monoclinic Hf5NbN6 [C2/m]; DFT (r2SCAN); bulk elastic modulus: 284 GPa
monoclinic HAsO3 [P21/c]; r²SCAN+rVV10; STH level depth: 3.82 eV; self-trapped hole (STH) binding energy: 1.477 eV